Compound; Space group; Case; Theory; Result; measured
technetium silicide (Tc5Si3); I4/mcm; (112) slab; DFT-r2SCAN; surface energy γ 2.32 J/m^2; -
monoclinic WO3; P2_1/c; -; DFT-r2SCAN; "density ρ 7.18 g/cc; energy relative to competing phases -48 meV per atom; E_coh per atom 6.44 eV atom⁻¹"; density 7.16 g/cm³ (crystalline, approximate), cohesive energy 2439.8 kJ/mol (atomisation enthalpy at 298 K)
Sc3Pd2Au4 intermetallic; I4/mmm; -; DFT-r2SCAN; formation enthalpy -0.88 eV atom⁻¹; -
copper chloride (CuCl2); Pbca; -; DFT-r2SCAN; formation enthalpy -0.72 eV atom⁻¹; CuCl2 (C2/m): formation enthalpy -0.7604 eV/atom (298 K)
PdGe2O6; Pnnm; -; DFT-HSE06; calculated band-gap energy 2.54 eV; -
Cs3KPdPtC4; Cm; temperature: 300; DFT-r2SCAN; "r2SCAN Boltzmann-transport lattice thermal conductivity κ_l along the best-conducting direction at 300 K 6.69 W/(m K); isotopically pure average lattice thermal conductivity at 300 K (r2SCAN, BTE) 2.70 W/(m K); relative weight of four-phonon processes in the scattering of heat-conducting phonons at 300 K (r2SCAN Boltzmann transport) 22.7 %; phonon MFP at 50% of cumulative κ_L at 300 K from the Boltzmann transport equation with r2SCAN 10.1 nm; κ_L along a at 300 K (BTE, r2SCAN) 0.70 W/(m K); κ_L along b at 300 K (r2SCAN, phonon BTE) 0.67 W/(m K)"; -
Li2ZnGa intermetallic; F-43m; -; r2SCAN, from the optical spectrum; plasma frequency ω_p of the free electrons 7.39 eV; -
cadmium tin phosphide (CdSnP2); P-4m2; temperature: 300, grain: 20, mass of: Cd, mass: 65.4; Boltzmann equation in PET-MAD, on a structure that the potential relaxed and DFT didn't, with Cd's mass set to 65.4; "wave-like tunneling fraction of κ_L at 300 K from the Boltzmann transport equation with a machine learning potential and one element's atomic mass altered 0.10 %; Γ_4ph/Γ_total of heat-carrying modes (300 K, MLIP-based BTE, modified mass for one element) 25.8 %; phonon MFP at 50% κ_L accumulation at 300 K from the MLIP-based BTE with the atomic mass of one element modified 296.2 nm; a-axis lattice thermal conductivity at 300 K (BTE, machine-learned potential, atomic mass of one element modified) 30.75 W/(m K); BTE-calculated LTC along the b axis at 300 K using a machine-learned force field with one element assigned a different mass 30.75 W/(m K); MLIP-based κ_ph parallel to c at 300 K from the Peierls–Boltzmann equation, with one element assigned a different atomic mass 28.62 W/(m K)"; -
Li3PS4; Pmn2_1; -; r2SCAN+rVV10; "G 14 GPa; Young's modulus 38 GPa"; Li3PS4 (amorphous): Young's modulus 17 GPa (75Li2S-25P2S5 glass, approximate, compression stress-strain curve)
NaAl4W3Re4O27; Pc; -; DFT-r2SCAN; formation enthalpy -2.31 eV atom⁻¹; -
titanium nickel germanide (TiNiGe); Pnma; -; DFT-r2SCAN; "G 92 GPa; Young's modulus 234 GPa"; -
strontium tin phosphide (SrSn2P2); R-3m; -; r2SCAN+rVV10; atomic volume 25.7 Å3/atom; -
VW4Mo4 intermetallic; Fmmm; (111) slab; DFT-r2SCAN; surface energy γ 3.43 J/m^2; -
AlHf4N3; P63/mmc; -; DFT-r2SCAN; bulk elastic modulus 205 GPa; -
thallium indium selenide (Tl3InSe3); P-1; -; r2SCAN+rVV10; atomic volume 29.9 Å3/atom; -
GaAlSb2; R3m; -; r2SCAN+rVV10; "density ρ 4.89 g/cc; energy relative to competing phases 3 meV per atom; E_coh per atom 3.30 eV atom⁻¹"; -
Al2Ti2SnSi2O13; P312; -; DFT-r2SCAN; bulk elastic modulus 188 GPa; -
potassium hafnium tungsten oxide (K2HfWO6); Fm-3m; -; r2SCAN+rVV10; atomic volume 12.8 Å3/atom; -
AlB2-type ScB2; -; -; phonons alone in PBEsol, at 300 K; electron mean free path at 300 K 14.2 nm; -
aluminum silicide (Al2Si); P6_3/mmc; -; r2SCAN, from the Fermi surface; ⟨ω_p⟩ 10.16 eV; -
ordered Ga0.75Al0.25N; Cm; -; DFT-r2SCAN; bulk elastic modulus 201 GPa; -
samarium bismuth oxide (Sm3BiO3); P4_2/mnm; -; DFT-r2SCAN; formation enthalpy -2.96 eV atom⁻¹; -
GdLuO3; R-3; temperature: 300; Boltzmann equation in PET-OMat, on a structure that the potential relaxed and DFT didn't; "ratio of coherences' conductivity κ_C to total lattice thermal conductivity at 300 K (Boltzmann equation, machine-learned force field) 3.87 %; four-phonon scattering fraction for heat-carrying phonons at 300 K (BTE, MLIP) 4.1 %; phonon MFP at 50% of cumulative κ_L at 300 K from the Boltzmann transport equation with an MLIP 71.6 nm; BTE-calculated a-axis lattice thermal conductivity κ_L at T = 300 K using a machine learning potential (MLP) 9.26 W/(m K); BTE-calculated LTC along the b axis at 300 K using a machine-learning force field (MLFF) 9.26 W/(m K); lattice thermal conductivity along [001] at 300 K obtained by solving the BTE with MLIP force constants 8.28 W/(m K)"; -
tantalum boride (TaB); Cmcm; (131) slab; DFT-r2SCAN; electron work function 3.72 eV; TaB (Cmcm): work function 2.9 eV
nickel aluminum telluride (Ni3AlTe2); P6_3/mmc; (0001) slab, treated as non-magnetic; r2SCAN+rVV10; electron work function 4.40 eV; -
lithium magnesium aluminum fluoride (LiMgAlF6); P312; -; DFT-r2SCAN; bulk elastic modulus 95 GPa; -
barium gallium nitride (Ba3GaN3); P6_3/m; -; DFT-r2SCAN; calculated band-gap energy 0.63 eV; -
lutetium magnesium gallium oxide (LuMgGaO4); R3m; -; DFT-r2SCAN; "density ρ 6.63 g/cc; energy relative to competing phases 40 meV per atom; E_coh per atom 5.85 eV atom⁻¹"; -
TiW2O6; P42/mnm; -; r2SCAN+U; bulk elastic modulus 255 GPa; -
titanium beryllium boride (Ti2BeB3); Imm2; -; DFT-r2SCAN; "density ρ 4.19 g/cc; energy relative to competing phases 48 meV per atom; E_coh per atom 6.14 eV atom⁻¹; density of states at the Fermi level 0.27 per eV per atom"; -
cinnabar-type HgSe; -; -; r2SCAN+rVV10; "density ρ 8.89 g/cc; energy relative to competing phases -157 meV per atom; E_coh per atom 1.98 eV atom⁻¹"; "HgSe (F-43m): cohesive energy 1.82 eV per atom (298 K); HgSe (sphalerite, F-43m): density 8.25 g/cm³"
bismuth titanium oxide (Bi2Ti2O7); P3_2; (01-14) slab; DFT-r2SCAN; surface energy γ 0.71 J/m^2; -